At the MS-B86bl level, an isolated sheet of Bi₂SbGaTe₆ [Pm] (N = 2 layers) shows an E_vac − E_VBM of 4.87 eV. At the GGA-PBEsol level, a P atom occupying an O lattice site (2-fold site) in rubidium iodate (RbIO₃) [Pmn2₁] (1 in every 24 substituted) shows a ΔE_sub of 4.90 eV. According to r²SCAN, Ta₂Mo₄C₅ [P1] has a ρ of 10.51 g/cm³, an average nearest-neighbor distance ⟨dNN⟩ of 2.085 angstrom, a cell length a of 5.343 angstrom, a length of lattice vector b of 5.387 angstrom, a c lattice constant of 5.395 angstrom and an average distance from Mo to its 5 nearest neighbors of 2.176 angstrom. At the MACE-MPA-0 (machine-learned potential) level, a neutral P-on-Sb antisite in Ca2Sc2Sb2P [I4/mmm] (35-atom cell, from the pure elements) shows an energy of formation of 0.13 eV. At the HSE level, In₄Ga₃AlSb₈ [Cm] shows a calculated largest gap near EF of 0.286 eV and a calculated electronic gap between occupied and empty levels of 0.286 eV. At the r²SCAN+rVV10 level, an IrAsTe(001) slab [P2₁3] (9.2 Å thin film) shows an electron affinity (EA) of 4.73 eV. At the HSE level, a BaAg₂AlSe₄(010) slab [I222] (10.7 Å thin film) (remark: doubtful: it includes the strain energy of another functional's geometry) shows a specific surface energy of 0.31 J/m². According to HSE, a slab model of the (010) surface of diiron carbide (Fe₂C) (roughly 10 angstroms thick) has a calculated energy gap of 0.00 eV. According to HSE, Cd₇ZnSe₅Te₃ [Pm] has a calculated largest gap near EF of 1.315 eV and a calculated electronic gap between occupied and empty levels of 1.315 eV. According to r²SCAN, Mg2SnGe2O8 [C2/m] (remark: doubtful: the cell and its end members may not have kept one structure) has a mixing energy relative to Mg₂Ge₃O₈ and Mg₂Sn₃O₈ in the C2/m structure of 23.25 meV/atom. At the r²SCAN level, an Y₅RhPd₄(101) slab [P4/mmm] (6.8 Å thin film) shows an average nearest-neighbor distance ⟨dNN⟩ of 2.814 angstrom, an extent of the slab's atomic coordinates along the surface normal of 5.405 angstrom and a minimum atomic pair distance r_min of 2.631 angstrom. According to r²SCAN, Li₄MoO₅ [P-1] has a calculated largest gap near EF of 3.138 eV and a calculated electronic gap between occupied and empty levels of 3.138 eV. According to HSE, Rb₂PdO₂ [Cmc2₁] has a mean atomic volume of 18.4 Å³ per atom. According to rev-vdW-DF2, a Sc₃Sn(111) slab [Pm-3m] (5.1 Å thin film) (remark: doubtful: it includes the strain energy of another functional's geometry) has a specific surface energy of 1.22 J/m². According to HSE, the (11-20) surface of Sc2In2S [R-3m] (7.0 Å film) (remark: doubtful) has an electronic density of states near the Fermi level (within about 0.2 eV) of 0.453 states/eV per atom. At the GGA-PBEsol level, ZrCo₂Al [Pm-3m] shows a heat of formation of -0.43 eV atom⁻¹.